Simulation summary

Within TASK on r2SCAN geometries, the P42/mnm phase of SnO2 containing 1.7×10²¹ germanium atoms per cm³ in place of 6.25% of its tin atoms (neutral dopants arranged periodically, fixed undoped r2SCAN cell, without spin-orbit interaction) (remark: not checked against measurements) is found to have a number of itinerant carriers in the host bands per dopant of 0.00.

SnO2 (P42/mnm) with Pb on 4.17% of the Sn sites (1.1×10²¹ cm⁻³) (periodic array of neutral dopants, at the undoped r2SCAN lattice, no spin-orbit coupling) was studied in HSE06 on r2SCAN geometries (remark: not checked against measurements), where its number of itinerant carriers in the host bands per dopant equals 0.00, its calculated energy gap of the pure host crystal equals 2.828 eV and its calculated eigenvalue gap between occupied and empty bands of the doped system on the k-mesh used equals 2.717 eV.

Within TASK on r2SCAN geometries, ZnO (P63mc) with Ca on 6.25% of the Zn sites (2.6×10²¹ cm⁻³) (periodic array of neutral dopants, at the undoped r2SCAN lattice, no spin-orbit coupling) (remark: not checked against measurements) is found to have a number of itinerant carriers in the host bands per dopant of 0.00.

Si3Ge (P-4m2) containing 1.5×10²¹ N atoms/cm³ in place of 4.17% of the Si atoms (ordered alloy, periodic array of neutral dopants, site beside 4 Si, at the undoped r2SCAN lattice, site symmetry m, no spin-orbit coupling) was studied in r2SCAN (remark: not checked against measurements; another form is close in energy, and other methods may prefer it; one dopant per cell can't show mixed charge states), where its number of itinerant carriers in the host bands per dopant equals 0.00.

SiGe (F-43m) with C on 3.7% of the Ge sites (8.7×10²⁰ cm⁻³) (ordered alloy, periodic array of neutral dopants, at the undoped r2SCAN lattice, no spin-orbit coupling) was studied in LAK on r2SCAN geometries (remark: not checked against measurements), where its number of itinerant carriers in the host bands per dopant equals 0.00.

Within TASK on r2SCAN geometries, In-doped 3C-SiC (F-43m) with 6.25% of the C sites substituted (3.0×10²¹ cm⁻³) (neutral dopants arranged periodically, fixed undoped r2SCAN cell, without spin-orbit interaction) (remark: not checked against measurements; one dopant per cell can't show mixed charge states) is found to have a number of itinerant carriers in the host bands per dopant of 0.00.

4H-SiC (P63mc) with Sn on 1.56% of the Si sites (7.6×10²⁰ cm⁻³) (periodic array of neutral dopants, site beside 4 C (hexagonal), at the undoped r2SCAN lattice, site symmetry 3m, no spin-orbit coupling) was studied in HSE06 on r2SCAN geometries (remark: not checked against measurements; another form is close in energy, and other methods may prefer it), where its number of itinerant carriers in the host bands per dopant equals 0.00 and its calculated eigenvalue gap between occupied and empty bands of the doped system on the k-mesh used equals 3.116 eV.

Within LAK on r2SCAN geometries, GaAs (F-43m) at a substitutional O doping level of 3.4×10²⁰ cm⁻³ (As-site dopant fraction x = 1.56%) (neutral dopants arranged periodically, fixed undoped r2SCAN cell, without spin-orbit interaction) (remark: not checked against measurements; one dopant per cell can't show mixed charge states) is found to have a number of itinerant carriers in the host bands per dopant of 0.00.

SiGe (F-43m) with Sn on 3.7% of the Si sites (8.7×10²⁰ cm⁻³) (ordered alloy, periodic array of neutral dopants, at the undoped r2SCAN lattice, no spin-orbit coupling) was studied in r2SCAN (remark: not checked against measurements), where its number of itinerant carriers in the host bands per dopant equals 0.00.

In2O3:Tl (Ia-3, [Tl] = 9.5×10²⁰ cm⁻³, 3.12% of In sites) (periodic supercell, dopant charge state q = 0, site next to 6 O, undoped r2SCAN cell parameters, site point group 2, SOC not included) was studied in HSE06 on r2SCAN geometries (remark: not checked against measurements; another form is close in energy, and other methods may prefer it), where its number of itinerant carriers in the host bands per dopant equals 0.00.

Within TASK on r2SCAN geometries, β-Ga2O3 (space group C2/m) doped with 1.6×10²¹ cm⁻³ La (4.17% substitution on the Ga sublattice) (ordered neutral dopants, site CN = 6 (O neighbors), undoped-host lattice (r2SCAN), site sym. m, w/o SOC) (remark: not checked against measurements) is found to have a number of itinerant carriers in the host bands per dopant of 0.00.

Si3Ge:N (P-4m2, [N] = 7.5×10²⁰ cm⁻³, 2.08% of Si sites) (ordered alloy, periodic array of neutral dopants, site beside 4 Si, at the undoped r2SCAN lattice, site symmetry m, no spin-orbit coupling) was studied in TASK on r2SCAN geometries (remark: not checked against measurements; one dopant per cell can't show mixed charge states), where its number of itinerant carriers in the host bands per dopant equals 0.00.

In2O3 (cubic, Ia-3) with 6.25% Ga occupancy of the In sublattice (1.9×10²¹ cm⁻³) (periodic supercell, dopant charge state q = 0, site next to 6 O, undoped r2SCAN cell parameters, site point group -3, SOC not included) was studied in TASK on r2SCAN geometries (remark: not checked against measurements; another form is close in energy, and other methods may prefer it), where its number of itinerant carriers in the host bands per dopant equals 0.00.

Within TASK on r2SCAN geometries, bulk Si (Fd-3m) containing Sn_Si defects at a site fraction of 0.463% (2.3×10²⁰ cm⁻³) (neutral dopants arranged periodically, fixed undoped r2SCAN cell, without spin-orbit interaction) (remark: not checked against measurements) is found to have a number of itinerant carriers in the host bands per dopant of 0.00.

tin-doped 4H-SiC (P6_3mc) containing 1.3×10²¹ cm⁻³ of substitutional Sn_C (2.78% of that sublattice) (neutral impurity under periodic boundary conditions, hexagonal-layer site surrounded by 4 Si, site-symmetry group 3m, cell held at the undoped r2SCAN lattice, without spin-orbit coupling) was studied in HSE06 on r2SCAN geometries (remark: not checked against measurements; another form is close in energy, and other methods may prefer it), where its number of itinerant carriers in the host bands per dopant equals 0.00 and its calculated eigenvalue gap between occupied and empty bands of the doped system on the k-mesh used equals 1.645 eV.

Tl-doped InGaZnO4 (R3m, 25% of In sites substituted, 3.1×10²¹ cm⁻³) (gallium and zinc occupying different crystal layers, neutral dopant superlattice, r2SCAN cell parameters of the undoped host, SOC excluded) was studied in HSE06 on r2SCAN geometries (remark: not checked against measurements), where its number of itinerant carriers in the host bands per dopant equals 0.00, its calculated energy gap of the pure host crystal equals 2.996 eV and its calculated eigenvalue gap between occupied and empty bands of the doped system on the k-mesh used equals 2.711 eV.